Compound	Case	Theory	Remark	Result
amorphous InGaZnO4	O atom (bonded to 2 In and 1 Ga; to 3 In and 1 Ga without the defect; 3.57 Å from the defect) at interstitial H (charge +1; as a hydroxyl; nearest metals Ga at 2.3 Å, In at 2.5 Å, Zn at 2.5 Å, In at 2.8 Å and In at 3.4 Å)	HSE06 on r²SCAN geometries	such values missed their lab check; a learned potential made the glass; includes a lasting rearrangement of the glass	quadrupole coupling C_Q of ¹⁷O 3.72 MHz
amorphous oxide of In and Ga in the atomic ratio 1:5	O atom (bonded to 3 Ga; 1.94 Å from the defect) at an O vacancy with one H 4.1 Å away (charge +1; as H on metal; the missing O was bonded to 3 Ga; the metals nearest to the vacant site are Ga at 2.2 Å, Ga at 2.6 Å, Ga at 2.9 Å, Ga at 3.1 Å and Ga at 3.1 Å)	HSE06 on r²SCAN geometries	such values missed their lab check; a learned potential made the glass	quadrupole coupling C_Q of ¹⁷O 5.77 MHz
amorphous oxide of Ga and Zn in the atomic ratio 1:2	O atom (neighbours Ga at 1.87 Å (which has 4 O), Zn at 1.97 Å (4 O), Zn at 2.03 Å (4 O), Zn at 2.43 Å (5 O); 2.29 Å from the defect) at an O vacancy (charge +2; the missing O was bonded to 1 Ga and 2 Zn; nearest metals Zn at 2.0 Å, Ga at 2.0 Å, Zn at 2.2 Å, Ga at 3.2 Å and Zn at 3.2 Å)	r2SCAN	such values missed their lab check; a learned potential made the glass; includes a lasting rearrangement of the glass	quadrupole coupling C_Q of ¹⁷O 4.26 MHz; field-gradient asymmetry η 0.76
amorphous mixed oxide of indium, gallium and zinc in the atomic proportions 3:2:1	O atom (bonded to 2 In and 2 Ga; 2.51 Å from the defect) at an O vacancy holding one H (charge -1; as H on metal; the missing O was bonded to 2 In and 1 Ga; nearest metals Ga at 1.9 Å, In at 2.3 Å, In at 2.3 Å, In at 3.3 Å and In at 3.5 Å)	LAK on r²SCAN geometries	such values missed their lab check; a learned potential made the glass; it may ionize in a larger cell; metals trap two of the electrons, and in HSE06 such forms are almost never as stable as charge +1	quadrupole coupling C_Q of ¹⁷O -1.65 MHz